When a neutral silicon vacancy defect (site 2 of 3) in Sn2CSi5 [Cmm2, orthorhombic] (32 atoms/cell) is calculated with DFT-PBEsol, the computed highest occupied to lowest unoccupied eigenvalue gap is 0.000 eV.
When SnPtS2Se2 [P3m1, trigonal] is calculated with PBE+D3(BJ), the computed highest occupied to lowest unoccupied eigenvalue gap is 0.021 eV.
We ran DFT-PBE on hexagonal WSi2 [P6222] and found that its computed highest occupied to lowest unoccupied eigenvalue gap is 0.000 eV.
When a neutral indium vacancy defect (site 2 of 2) in InGaAlN3 [P3m1, trigonal] (36 atoms/cell) is calculated with DFT-HSE06, the computed highest occupied to lowest unoccupied eigenvalue gap is 0.568 eV, the total magnetization of the cell is 2.998 μB and the max. atomic spin moment ms is 0.545 μB.
When Bi substituting for Sn (site 2 of 2) in Sn2GeSiO8 [Imm2] (16.7% Bi) is calculated with DFT-HSE06, the computed highest occupied to lowest unoccupied eigenvalue gap is 0.000 eV.
We ran r2SCAN0 on a neutral native nitrogen interstitial in Sc3InAl2N6 [P4mm, tetragonal] (48 atoms/cell) and found that its computed highest occupied to lowest unoccupied eigenvalue gap is 0.000 eV.
We ran DFT-HSE06 on a neutral O vacancy (site 5 of 6) in Pb3ZrTi2O9 [Pmm2] (30-atom cell) and found that its computed highest occupied to lowest unoccupied eigenvalue gap is 1.734 eV.
We ran DFT (LDA) on SnSi2 [F222, orthorhombic] (+1.6% biaxial strain in the (110) plane) and found that its computed highest occupied to lowest unoccupied eigenvalue gap is 0.199 eV.
We ran PBE+D3(BJ) on a neutral gallium vacancy defect in ordered In0.5Ga0.5N [R3m, rhombohedral] (28 atoms/cell) and found that its computed highest occupied to lowest unoccupied eigenvalue gap is 0.140 eV.
When In substituting for Pb in beta-PbO [Pbcm] (1 in 16) is calculated with r2SCAN+rVV10, the computed highest occupied to lowest unoccupied eigenvalue gap is 0.964 eV.
When a neutral sulfur antisite on the selenium site in a sheet of TiSSe (36 atoms/cell) is calculated with DFT-PBE, the computed highest occupied to lowest unoccupied eigenvalue gap is 0.000 eV.
We ran PBE0 on an iron atom occupying a zinc lattice site (site 3 of 5) in MgZn5O6 [Cm, monoclinic] (x_Fe = 20%) and found that its computed highest occupied to lowest unoccupied eigenvalue gap is 1.226 eV, its total magnetization of the cell is 4 μB and its max. atomic spin moment ms is 3.293 μB.
When a carbon atom occupying a nitrogen lattice site (site 4 of 4) in ordered Ga0.25Al0.75N [P3m1, trigonal] (biaxial ε∥ = +3% on (0001), 6.25% C) is calculated with HSE06+D3(BJ), the computed highest occupied to lowest unoccupied eigenvalue gap is 1.179 eV.
When a germanium atom occupying an antimony lattice site (next to 4 Ga) in ordered In0.2Ga0.4Al0.4Sb [R3m, rhombohedral] (x_Ge = 6.67%) is calculated with DFT-PBE, the computed highest occupied to lowest unoccupied eigenvalue gap is 0.000 eV.
We ran PBE0@PBE on InGaS3 [R32] (remark: doubtful) and found that its computed highest occupied to lowest unoccupied eigenvalue gap is 1.827 eV.
We ran DFT (LDA) on a cadmium atom occupying an indium lattice site in ordered In0.5Ga0.5P0.5As0.5 [Pmm2, orthorhombic] (1 out of 8) and found that its computed highest occupied to lowest unoccupied eigenvalue gap is 0.000 eV.
We ran DFT-PBEsol on SnPb2Se2Te [C2/m, monoclinic] and found that its computed highest occupied to lowest unoccupied eigenvalue gap is 0.000 eV.
We ran DFT-HSE06 on a phosphorus atom occupying a sulfur lattice site in tin disulfide [I4_1/amd, tetragonal] (1 out of 16) and found that its computed highest occupied to lowest unoccupied eigenvalue gap is 0.499 eV, its total magnetization of the cell is 1 μB and its max. atomic spin moment ms is 0.311 μB.
We ran DFT-PBEsol on an oxygen atom occupying a fluorine lattice site in potassium hexafluoroplatinate(IV) [P-3m1, trigonal] (x_O = 8.33%) and found that its computed highest occupied to lowest unoccupied eigenvalue gap is 0.082 eV.
We ran revTPSS on HfTiS4 [P-3m1] and found that its computed highest occupied to lowest unoccupied eigenvalue gap is 0.167 eV.
When Na2LiSbO4 [P-6m2, hexagonal] (with -1% equibiaxial strain parallel to (0001) in the ordered crystal's frame) is calculated with DFT-HSE06, the computed highest occupied to lowest unoccupied eigenvalue gap is 0.019 eV.
We ran r2SCAN+D3(BJ) on a neutral molybdenum vacancy defect (next to 3 S and 3 Te) in ordered W0.5Mo0.5S1.75Te0.25 [P3m1, trigonal] (36 atoms/cell) and found that its computed highest occupied to lowest unoccupied eigenvalue gap is 0.000 eV.
We ran DFT-HSE06 on a neutral sulfur antisite on the tungsten site in 2H-tungsten disulfide [P6_3/mmc, hexagonal] (24 atoms/cell) and found that its computed highest occupied to lowest unoccupied eigenvalue gap is 0.631 eV.
We ran DFT (LDA) on a tellurium atom occupying an arsenic lattice site in indium arsenide [Cmc2_1, orthorhombic] (biaxial ε∥ = +1.2% on (11-20), 6.25% Te) and found that its computed highest occupied to lowest unoccupied eigenvalue gap is 0.000 eV.
When a nitrogen atom occupying a carbon lattice site (6-fold site) in Sc4C3 [R-3m, rhombohedral] (x_N = 4.76%) is calculated with WC, the computed highest occupied to lowest unoccupied eigenvalue gap is 0.000 eV.
When a bismuth atom occupying a selenium lattice site in ordered ZnSe0.5Te0.5 [R3m, rhombohedral] (x_Bi = 25%) is calculated with DFT-HSE06, the computed highest occupied to lowest unoccupied eigenvalue gap is 0.000 eV.
We ran DFT-PBE on a tin atom occupying an aluminum lattice site (site 1 of 3) in ordered Ga0.5Al0.5Sb [P3m1, trigonal] (1 out of 12) and found that its computed highest occupied to lowest unoccupied eigenvalue gap is 0.000 eV.
When Sb substituting for Se (site 1 of 6) in W3MoSe6Te2 [P3m1] (1 in 18) is calculated with DFT-PBE, the computed highest occupied to lowest unoccupied eigenvalue gap is 0.000 eV.
When a phosphorus atom occupying an oxygen lattice site (3-fold site) in InGaO3 [P6_3/mmc, hexagonal] (1 out of 18) is calculated with DFT-PBEsol, the computed highest occupied to lowest unoccupied eigenvalue gap is 0.000 eV.
We ran DFT (LDA) on a lead atom occupying an aluminum lattice site (site 3 of 3) in ordered Ga0.5Al0.5As [P3m1, trigonal] (1 out of 12) and found that its computed highest occupied to lowest unoccupied eigenvalue gap is 0.000 eV.
We ran DFT (LDA) on a carbon atom occupying a nitrogen lattice site (site 1 of 7) in Y2Sc2In3N7 [Imm2, orthorhombic] (x_C = 14.3%) and found that its computed highest occupied to lowest unoccupied eigenvalue gap is 0.000 eV.
When ordered HgS0.6Te0.4 [Cm, monoclinic] is calculated with DFT-PBE, the computed highest occupied to lowest unoccupied eigenvalue gap is 0.000 eV.